Task: estimate the OFR2 result for ordered Cd0.2Zn0.8O (space group I4/mmm, tetragonal).
Answer: D(E) averaged from about 0.2 eV below to about 0.2 eV above EF 0.016 states/eV per atom

Task: estimate the r²SCAN result for Ti2IrSi3 (space group P4/mmm, tetragonal).
Answer: mass density 7.375 g/cc, mean nearest-neighbour distance 2.634 angstrom, length of lattice vector a 2.814 angstrom, cell length c 10.58 angstrom and average Ti-site bond length (8 nearest neighbors) 2.706 angstrom

Q: What does r²SCAN give for Ag2In (space group Immm, orthorhombic)?
A: The volume is 19 Å³/atom.

Task: estimate the MN15 result for BePb4SSe4 (space group R3m, rhombohedral).
Answer: calculated energy gap 2.1 eV